Si(100)-(2×1), with one OH and one H on each dimer, and every OH on the same side of the row, reaction O-H* + MoCl5 → O-MoCl4* + HCl, 1.18 nm² cell by r2SCAN+rVV10 (remark: other bonds change too) -> d_Mo-O (new bond, product state) 2.37 Å
clean (110) facet of W, reaction [C5H14NSi]* + HfI4 → I* + [C5H14NSi]HfI3* at a full inhibitor layer of (dimethylamino)trimethylsilane (bound by SiMe3(NMe2) → SiC5H14N* + ½ H2; 2.0 per nm²), 1.48 nm² periodic slab, gas held at 10 Pa by transition-state theory on optB88-vdW//r2SCAN+rVV10 (remark: not checked against measurements; the top may be a constrained point on the way into the layer; with estimated vibrations) -> lg(k/s⁻¹) for the reaction starting from the adsorbed state, 250 °C -0.3
TiN (100), bare, reaction MoCl5 → MoCl4* + Cl* at a full inhibitor layer of CF3C2H4SH (bound by CF3C2H4SH → C3H4SF3* + ½ H2; 5.6 per nm²), slab cell with a surface area of 1.78 nm² by rev-vdW-DF2//r2SCAN+rVV10 (remark: not checked against measurements; the top may be a constrained point on the way into the layer) -> ΔE‡ relative to the separated reactants 4.96 eV, ETS(inhibited) − ETS(uninhibited), each at its best site 9.79 eV
clean (0001) facet of Ru, reaction Hf(MeCp)2Me2 → C14H19Hf* + H* (by C-H scission; Hf(MeCp)2Me2 = dimethylbis(methylcyclopentadienyl)hafnium), 1.57 nm² periodic slab, gas held at 10 Pa by transition-state theory on r2SCAN+rVV10 (remark: this method missed its lab check on sticking probabilities; a higher saddle may lie on the way; a lower path may exist; with estimated vibrations) -> log10 of the reverse rate constant in s⁻¹ at 250 °C 7.4, log10 of the reaction probability per impingement at T = 250 °C 0.0
wurtzite CoO(0001) with 5.7 bridging OH per nm² (a model of cobalt's native oxide), reaction Ru(tmm)(CO)3 → C7H5O3Ru* + H* (by C-H scission, and then H2O leaves to the gas; Ru(tmm)(CO)3 = tricarbonyl(trimethylenemethane)ruthenium) at a full inhibitor layer of butylphosphonic acid (bound by BuPO3H2 → PC4H10O3* + H*; 2.8 per nm²), 1.40 nm² cell by rev-vdW-DF2//r2SCAN+rVV10 (remark: not checked against measurements; from a constrained structure, not a true saddle; the highest top is that of the by-product's leaving; this method nearly closes the oxide's gap) -> ΔE‡ relative to the separated reactants 2.43 eV, reaction barrier from the adsorbed state 2.95 eV, energy of an earlier top, at which the bonds change (relative to the separated reactants) 1.87 eV
amorphous MoO3 with 4.1 OH per nm² (a model of molybdenum's native oxide), carrying the product of O-H* + Ru(tmm)(CO)3 → O-Ru(CO)3(tmm·H)*, reaction Ru(CO)3(tmm·H)* + H2 → Ru(CO)2(tmm·H)(H2)* + CO, 1.46 nm² periodic slab, gas held at 10 Pa by transition-state theory on r2SCAN+rVV10 (remark: not checked against measurements; one patch of a glass that a learned potential made; the ligand could probably leave far faster unaided; with estimated vibrations) -> log10 of the site-normalized net reaction rate in s⁻¹ at 150 °C, with competing channels neglected -11.3, log10 of the site-normalized net reaction rate in s⁻¹ at 250 °C, with competing channels neglected -8.0, log10 of the site-normalized net reaction rate in s⁻¹ at 350 °C, with competing channels neglected -5.8, log10 of the site-normalized net reaction rate in s⁻¹ at 450 °C, with competing channels neglected -4.1
clean C54-TiSi₂(001) surface, reaction Ru(C6H6)(chd) → C12H13Ru* + H* (by C-H scission; Ru(C6H6)(chd) = (benzene)(1,3-cyclohexadiene)ruthenium), 1.57 nm² periodic slab, gas held at 10 Pa by transition-state theory on rev-vdW-DF2//r2SCAN+rVV10 (remark: this method missed its lab check on sticking probabilities; a higher saddle may lie on the way; the slab has a lower form) -> log10 of the reverse rate constant in s⁻¹ at 250 °C 9.4, log10 of the reaction probability per impingement at T = 250 °C 0.0
amorphous Al₂O₃ surface with 7.2 F atoms per nm², tricarbonyl(trimethylenemethane)ruthenium adsorbed on a full inhibitor layer of (dimethylamino)trimethylsilane (bound by SiMe3(NMe2) → SiMe3(NMe2)*; 0.9 per nm²), slab cell with a surface area of 1.11 nm² by transition-state theory on HSE06-D3(BJ)//r2SCAN+rVV10 (remark: not checked against measurements; one patch of a glass that a learned potential made; the slab has a lower form; with estimated vibrations) -> Arrhenius parameter Ea of molecular desorption at 250 °C 0.80 eV, base-10 logarithm of the rate constant for desorption of the intact molecule in s⁻¹ at 150 °C 8.0, base-10 logarithm of the rate constant for desorption of the intact molecule in s⁻¹ at 250 °C 9.9, base-10 logarithm of the rate constant for desorption of the intact molecule in s⁻¹ at 350 °C 11.1
(0001) surface of β-Si₃N₄ bearing 6.0 chlorine atoms and 6.0 NH groups per square nanometer, MoCl5 adsorbed, slab cell with a surface area of 1.50 nm² by transition-state theory on optB88-vdW//r2SCAN+rVV10 (remark: not checked against measurements) -> base-10 logarithm of the rate constant for desorption of the intact molecule in s⁻¹ at 150 °C 12.0, base-10 logarithm of the rate constant for desorption of the intact molecule in s⁻¹ at 250 °C 12.9
amorphous SiO₂ with 4.1 OH/nm², reaction O-H* + HfCl4 → O-HfCl3* + HCl at a full inhibitor layer of (tert-butyl)(dimethylamino)dimethylsilane (bound by SiMe2(tBu)(NMe2) + H* → SiC6H15* + C2H7N; 2.1 per nm²), 1.45 nm² periodic slab, gas held at 10 Pa by transition-state theory on r2SCAN+rVV10 (remark: not checked against measurements; one patch of a glass that a learned potential made; the slab has a lower form; with estimated vibrations) -> Arrhenius activation energy referenced to the adsorbed state at 250 °C 0.82 eV, log10 of the attempt frequency for reaction from the adsorbed state in s⁻¹ at 250 °C 13.1, lg(k/s⁻¹) for the reaction starting from the adsorbed state, 250 °C 5.2, log10 of the reverse rate constant in s⁻¹ at 250 °C 11.3, log10 of the reaction probability per impingement at T = 250 °C -5.0
amorphous Si₂N₂O substrate exposing 1.7 NH₂, 3.4 OH and 3.4 NH sites per square nanometer, reaction O-H* + Hf(OtBu)4 → O-Hf(OtBu)3* + tBuOH (Hf(OtBu)4 = tetrakis(tert-butoxo)hafnium), slab cell with a surface area of 1.18 nm² by HSE06-D3(BJ)//r2SCAN+rVV10 (remark: r2SCAN+rVV10 missed its lab check on barriers; crowded by its periodic images; its edge-sharing tetrahedra may be unusually reactive; one patch of a glass that a learned potential made; the slab has a lower form) -> ΔE‡ relative to the separated reactants -1.00 eV
amorphous HfO2 with 6.7 OH per nm², reaction SiH3(nBu) → SiH2(nBu)* + H* (with one of the surface's OH pulled off it and onto the Si in the product's settled form, so that the unit has no bond to the surface; SiH3(nBu) = butylsilane), 1.19 nm² cell by ωB97M-V//r2SCAN+rVV10 (remark: r2SCAN+rVV10 missed its lab check on barriers; one patch of a glass that a learned potential made) -> reaction barrier from the adsorbed state 1.00 eV, ΔE‡ relative to the separated reactants 0.06 eV
hydroxylated monoclinic ZrO2(-111), with 4.5 bridging OH per nm², reaction [C4H9S]* + Zr(NMe2)4 → NMe2* + [C4H9S]Zr(NMe2)3 (Zr(NMe2)4 = tetrakis(dimethylamido)zirconium) at a full inhibitor layer of butanethiol (bound by BuSH + OH* → C4H9S* + H2O; 3.0 per nm²), less one molecule per cell,, 1.33 nm² cell, gas at 10 Pa by transition-state theory on ωB97M-V//r2SCAN+rVV10 (remark: not checked against measurements; no saddle was found; the adsorbed product is only the whole precursor, with a bridging ligand; the products lie above the transition state; with estimated vibrations) -> log10 of the site-normalized net reaction rate in s⁻¹ at 150 °C, with competing channels neglected -3.5, log10 of the site-normalized net reaction rate in s⁻¹ at 250 °C, with competing channels neglected -2.1, log10 of the site-normalized net reaction rate in s⁻¹ at 350 °C, with competing channels neglected -1.2
0.50 ML O/Mo(110) in the (2×1) phase (3-fold hollow sites), reaction Hf(NMe2)4 → C8H23HfN4* + H* (by C-H scission, on the surface's metal atoms; Hf(NMe2)4 = tetrakis(dimethylamido)hafnium) at a full inhibitor layer of aniline (bound by aniline → C6H6N* + ½ H2; 3.9 per nm²), slab cell with a surface area of 1.82 nm² by rev-vdW-DF2//r2SCAN+rVV10 (remark: not checked against measurements; the inhibitors move aside, over an unknown barrier) -> ΔE‡ relative to the separated reactants 0.94 eV, reaction barrier from the adsorbed state 1.60 eV, ETS(inhibited) − ETS(uninhibited), each at its best site 2.97 eV
bare Ir(111), reaction MoCl5 → MoCl4* + Cl* at a full inhibitor layer of aniline (bound by aniline → aniline*; 1.3 per nm²), less one molecule per cell,, 1.59 nm² cell, gas at 10 Pa by transition-state theory on r2SCAN+rVV10 (remark: not checked against measurements; with estimated vibrations) -> Arrhenius activation energy referenced to the adsorbed state at 400 °C 0.37 eV, log10 of the attempt frequency for reaction from the adsorbed state in s⁻¹ at 400 °C 13.2, lg(k/s⁻¹) for the reaction starting from the adsorbed state, 400 °C 10.4, log10 of the reverse rate constant in s⁻¹ at 400 °C 10.1, log10 of the forward turnover frequency in s⁻¹ at 400 °C, neglecting the reverse reaction 4.1
bare Rh(111), reaction [C6H6N]* + HfCl4 → Cl* + [C6H6N]HfCl3 at a full inhibitor layer of aniline (bound by aniline → C6H6N* + ½ H2; 3.0 per nm²), 0.99 nm² cell by optB88-vdW//r2SCAN+rVV10 (remark: not checked against measurements; from a constrained structure, not a true saddle; its electronic state is in doubt; r2SCAN+rVV10's magnetism here may be an artefact) -> ΔE‡ relative to the separated reactants -0.81 eV, reaction barrier from the adsorbed state 0.43 eV
product state of O-H* + Ru(cymene)(chd) → O-Ru(cymene)(chd·H)* on amorphous Ta₂O₅ with 4.7 OH per nm², reaction Ru(cymene)(chd·H)* + H2 → Ru(chd·H)(H2)* + cymene (with the co-reactant's H-H bond parted), 1.27 nm² periodic slab, gas held at 10 Pa by transition-state theory on HSE06-D3(BJ)//r2SCAN+rVV10 (remark: not checked against measurements; a lower path may exist; an approximate top, which may be no true saddle; an unconfirmed saddle; one patch of a glass that a learned potential made; the slab has a lower form; with estimated vibrations) -> lg(k/s⁻¹) for the reaction starting from the adsorbed state, 250 °C 0.3
clean (100) facet of Cu, reaction [C4H9S]* + Ru(EtCp)2 → EtCp* + [C4H9S]Ru(EtCp) (Ru(EtCp)2 = bis(ethylcyclopentadienyl)ruthenium) at a full inhibitor layer of butanethiol (bound by BuSH → C4H9S* + ½ H2; 5.9 per nm²), less one molecule per cell,, 1.01 nm² periodic slab, gas held at 10 Pa by transition-state theory on optB88-vdW//r2SCAN+rVV10 (remark: not checked against measurements; a higher saddle may lie on the way; an inhibitor lifts off the surface, over an unknown barrier; crowded by its periodic images; from a constrained structure, not a true saddle; includes a rearrangement of the surface; the reference layer relaxed to a lower form; the separated products may be too high; the top may be a constrained point on the way into the layer; with estimated vibrations) -> log10 of the site-normalized net reaction rate in s⁻¹ at 150 °C, with competing channels neglected -30.7, log10 of the site-normalized net reaction rate in s⁻¹ at 250 °C, with competing channels neglected -24.0, log10 of the site-normalized net reaction rate in s⁻¹ at 350 °C, with competing channels neglected -19.5
hydroxylated hexagonal La2O3(0001), with 10.0 OH per nm², reaction O-H* + MoCl5 → O-MoCl4* + HCl at a full inhibitor layer of aniline (bound by aniline + OH* → C6H6N* + H2O; 3.3 per nm²), 1.20 nm² cell, gas at 10 Pa by transition-state theory on rev-vdW-DF2//r2SCAN+rVV10 (remark: not checked against measurements; a surface atom is drawn up, over an unknown barrier; from a constrained structure, not a true saddle; other bonds change too; the adsorbed precursor is ionized, so this holds only at about one per cell; the reference layer relaxed to a lower form; the slab has a lower form; the surface has many forms, and lower ones may exist; the true top may be higher; with estimated vibrations) -> log10 of the site-normalized net reaction rate in s⁻¹ at 250 °C, with competing channels neglected -5.9, log10 of the site-normalized net reaction rate in s⁻¹ at 400 °C, with competing channels neglected -4.9, log10 of the site-normalized net reaction rate in s⁻¹ at 550 °C, with competing channels neglected -4.3
clean (0001) facet of Co, reaction Ru(EtCp)(NC4H4) → Ru(EtCp)* + NC4H4* (Ru(EtCp)(NC4H4) = (ethylcyclopentadienyl)(pyrrolyl)ruthenium), 0.84 nm² periodic slab, gas held at 10 Pa by transition-state theory on r2SCAN+rVV10 (remark: this method missed its lab check on sticking probabilities; crowded by its periodic images; from a constrained structure, not a true saddle; the adsorbed molecule has a nearly broken bond; with estimated vibrations) -> log10 of the attempt frequency for reaction from the adsorbed state in s⁻¹ at 250 °C 12.9, lg(k/s⁻¹) for the reaction starting from the adsorbed state, 250 °C 6.0
Ge(100)-(2×1), with one H on each dimer atom, MoCl5 adsorbed, 1.28 nm² cell by HSE06-D3(BJ)//r2SCAN+rVV10 (remark: not checked against measurements; an electron probably moves on adsorption; its electronic state is in doubt) -> molecular ΔE_ads (negative for binding) -1.07 eV